polar orthorhombic (Pca21) HfO2 with Sc on 6.25% of the cation sites and H on 3.12% of the anion sites (stress-free, one quasi-random Hf30Sc2O62H2 cell, single domain, axis 1 the long one and 3 along the polarization as counted from fluorite) was studied in GGA-PBEsol (remark: not checked against measurements), where its 33 component of the piezoelectric strain tensor d equals -1.7 pm/V, its 31 component of the piezoelectric strain tensor d equals -2.5 pm/V, its 32 component of the piezoelectric strain tensor d equals -2.0 pm/V, its 15 component of the piezoelectric strain tensor d equals -2.5 pm/V, its 24 component of the piezoelectric strain tensor d equals 6.9 pm/V and its substrate-clamped piezoelectric response d33,f along c equals -3.15 pm/V.
cation-codoped polar orthorhombic ZrO₂ containing Ge (6.25% of cation sites) and Ce (6.25% of cation sites) (no applied stress, random alloy modelled by one Zr₂₈Ge₂Ce₂O₆₄ SQS, single-domain, axis convention: 1 the longest axis, 3 parallel to P on the fluorite-referenced branch) was studied in r²SCAN+rVV10 (remark: not checked against measurements; uncertain, as one strain is very soft), where its 33 component of the piezoelectric strain tensor d equals -7.4 pm/V, its 31 component of the piezoelectric strain tensor d equals -0.1 pm/V, its 32 component of the piezoelectric strain tensor d equals -8.7 pm/V, its 15 component of the piezoelectric strain tensor d equals -13.0 pm/V and its 24 component of the piezoelectric strain tensor d equals 27.9 pm/V.
cation-codoped polar orthorhombic Hf₀.₅Zr₀.₅O₂ containing Sr (6.25% of cation sites) and Nb (12.5% of cation sites) (no applied stress, random alloy modelled by one Hf₁₃Zr₁₃Nb₄Sr₂O₆₄ SQS, single-domain, axis convention: 1 the longest axis, 3 parallel to P on the fluorite-referenced branch) was studied in r²SCAN+rVV10 (remark: not checked against measurements), where its 33 component of the piezoelectric strain tensor d equals -0.7 pm/V, its 31 component of the piezoelectric strain tensor d equals -4.9 pm/V, its 32 component of the piezoelectric strain tensor d equals -4.1 pm/V, its 15 component of the piezoelectric strain tensor d equals -2.1 pm/V, its 24 component of the piezoelectric strain tensor d equals 12.7 pm/V and its substrate-clamped piezoelectric response d33,f along c equals -3.32 pm/V.
Within DFT-LDA, wurtzite GaN with Ca on 8.33% of the cation sites and Nb on 4.17% of the cation sites (stress-free, one quasi-random Ga42Ca4Nb2N48 cell, single domain) (remark: the same calculation in r2SCAN+rVV10 missed its lab check) is found to have a 33 component of the piezoelectric strain tensor d of 5.1 pm/V, a 31 component of the piezoelectric strain tensor d of -2.4 pm/V, a 15 component of the piezoelectric strain tensor d of -3.9 pm/V and a substrate-clamped piezoelectric response d33,f along c of 3.36 pm/V.